Computed values

r2SCAN ΔSCF on r2SCAN+rVV10 geometries predicts that a surface Ti atom (bonded to 4 O, and to O of the adsorbate; 1.5 Å below the adsorbate-free surface's top heavy atom) beside the adsorbed product of the step OH* + AcOH → OAc* + H2O on hydroxylated anatase TiO2 (001) facet with 4.7 singly coordinated OH groups per nm² (0.78 nm⁻² coverage) (remark: the real surface's full reconstruction is left out; its calibration, in a metal, may not carry over; the product may have lower forms; less sure for a transition metal in a compound) has a BE(Ti 2p3/2) relative to E_vac of the surface prior to adsorption (single-line experimental calibration) of 463.32 eV.
r2SCAN ΔSCF on r2SCAN+rVV10 geometries gives a surface Ti atom (bonded to 5 N and H; 0.1 Å below the adsorbate-free surface's top heavy atom; one of 2 alike) beside intact adsorbed SiH2 on bare TiN(100) surface (0.86 nm⁻² coverage) (remark: its lab check passed, but had no case like this; its calibration, in a metal, may not carry over) a Ti 2p3/2 binding energy (referenced to the Fermi level, calibrated to one measured line) of 454.79 eV.